formula & space group & system & functional & remark & substitution energy [eV] \\
\hline
Na2TcI6 & R-3 & Se substituting for I, 1 in 24 & DFT-r2SCAN & doubtful: it includes the strain energy of another functional's geometry & 0.30 \\
2H-MoSe$_2$ & - & substitutional Sn on the Mo site, 1 in 8 & MS0 & doubtful: it includes the strain energy of another functional's geometry & 4.53 \\